Computed values

DFT-r2SCAN run on BiInO₄ (P2/c), N_O center (next to 2 Bi and 1 In), substitution level 1/16 finished: substitutional energy = 4.31 eV
DFT-PBEsol run on Fe₂EuSi₂ (I4/mmm), Ba_Eu center, substitution level 1/5 finished: substitutional energy = 1.93 eV
DFT-PBEsol run on Ga₂ZnRh₄Mg (P4/mmm), Hg_Zn center, substitution level 1/4 finished: substitutional energy = 1.62 eV
DFT-PBEsol run on SnAlV₆ (Pm3̄), Cd_Al center, substitution level 1/4 finished: substitutional energy = 1.61 eV
PET-MAD-S 1.6 (machine-learned potential) run on TiW₂SiC₄ (P3m1), B_C center (next to 4 W), substitution level 1/16 finished: substitutional energy = 0.69 eV
DFT-r2SCAN run on CdKFr₂F₆ (I4/m), S_F center (site 1 of 2), substitution level 1/18 finished: substitutional energy = 4.17 eV
DFT-r2SCAN run on Mo (Im-3m), Ti substituting for Mo, 1 in 32 (remark: doubtful) finished: substitutional energy = -0.94 eV
DFT-PBEsol run on rhombohedral double perovskite TaBiBa₂O₆, Li_Ta center, substitution level 1/4 (remark: doubtful) finished: substitutional energy = 7.94 eV
DFT-PBEsol run on Au₃Ni₂Ti₃ (P6̄2m), Hg_Au center, substitution level 1/9 finished: substitutional energy = 0.59 eV
DFT-HSE06 run on Zn₂Cd₂S₃Se (Amm2), In_Zn center, substitution level 1/8 finished: substitutional energy = 1.64 eV
vdW-DF3-opt1 run on PdNiGe (P4/nmm), Si substituting for Ge, 1 in 8 finished: substitutional energy = -0.55 eV
r2SCAN+rVV10 run on NbVCo2Ge2 (Pm), Ir substituting for Co (site 1 of 8), 1 in 16 (remark: doubtful: it includes the strain energy of another functional's geometry) finished: substitutional energy = -0.05 eV
DFT-PBEsol run on delafossite GaAgO₂ (R3̄m), Al_Ag center, substitution level 1/7 finished: substitutional energy = -1.14 eV
r2SCAN+SOC run on SnCuPd₂ (P4/mmm), As_Sn center, substitution level 1/8 (remark: doubtful: it includes the strain energy of another functional's geometry) finished: substitutional energy = 0.90 eV
PET-MAD-S 1.6 (machine-learned potential) run on SnZrHf (P4/nmm), Ge_Sn center, substitution level 1/8 finished: substitutional energy = -0.51 eV
DFT-r2SCAN run on Y₄P₃Se (I4/mmm), Bi_Y center (next to 5 P and 1 Se), substitution level 1/16 finished: substitutional energy = 4.70 eV